Calculations on MoCl5 adsorbed on a full inhibitor layer of (tert-butyl)(dimethylamino)dimethylsilane (bound by SiMe2(tBu)(NMe2) + H* → SiC6H15* + C2H7N; 2.1 per nm²), less one molecule per cell, on amorphous SiO₂ with 4.1×10¹⁴ OH/cm² (1.45 nm² cell, gas at 10 Pa) with transition-state theory on optB88-vdW//r2SCAN+rVV10 (remark: not checked against measurements; one patch of a glass that a learned potential made; the slab has a lower form; with estimated vibrations) yield a log10 of the equilibrium site occupancy (fraction of sites) by the intact molecule at 400 °C, neglecting reactions of -6.8.

Calculations on MoO2Cl2 adsorbed on a full inhibitor layer of hexafluoroacetylacetone (enol) (bound by Hhfac + NH2* → C5HO2F6* + NH3; 1.7 per nm²) on amorphous Si₃N₄ surface with 4.3 NH₂ nm⁻² and 4.3 NH nm⁻² (1.16 nm² cell, gas at 10 Pa) with transition-state theory on rev-vdW-DF2//r2SCAN+rVV10 (remark: not checked against measurements; one patch of a glass that a learned potential made; the slab has a lower form; with estimated vibrations) yield a log10 of the equilibrium site occupancy (fraction of sites) by the intact molecule at 400 °C, neglecting reactions of -10.9.

With transition-state theory on rev-vdW-DF2//r2SCAN+rVV10, we obtain for MoCl5 adsorbed on a full inhibitor layer of aniline (bound by aniline → C6H6N* + ½ H2; 2.6 per nm²), less one molecule per cell, on pristine Mo(110) (1.54 nm² cell, gas at 10 Pa) (remark: not checked against measurements; with estimated vibrations) a log10 of the equilibrium site occupancy (fraction of sites) by the intact molecule at 400 °C, neglecting reactions of 0.0.

With transition-state theory on rev-vdW-DF2//r2SCAN+rVV10, we obtain for HfI4 adsorbed on a full inhibitor layer of ethanol (bound by EtOH → C2H5O* + ½ H2; 6.7 per nm²) on pristine W(110) (1.48 nm² cell, gas at 10 Pa) (remark: not checked against measurements; with estimated vibrations) a log10 of the equilibrium site occupancy (fraction of sites) by the intact molecule at 250 °C, neglecting reactions of -9.8.

With transition-state theory on rev-vdW-DF2//r2SCAN+rVV10, we obtain for MoO2Cl2 adsorbed on a full inhibitor layer of hexamethyldisilazane (bound by SiMe3(NHSiMe3) + H* → SiC3H9* + SiC3H11N; 2.7 per nm²) on amorphous Al2O3 with 7.2 OH per nm² (1.11 nm² cell, gas at 10 Pa) (remark: not checked against measurements; one patch of a glass that a learned potential made; the slab has a lower form; with estimated vibrations) a log10 of the equilibrium site occupancy (fraction of sites) by the intact molecule at 400 °C, neglecting reactions of -11.4.

Calculations on HfCl4 adsorbed on a full inhibitor layer of hexanethiol (bound by HexSH → C6H13S* + ½ H2; 5.7 per nm²) on pristine Ru(0001) (1.57 nm² cell, gas at 10 Pa) with transition-state theory on optB88-vdW//r2SCAN+rVV10 (remark: not checked against measurements; with estimated vibrations) yield a log10 of the equilibrium site occupancy (fraction of sites) by the intact molecule at 250 °C, neglecting reactions of -9.6.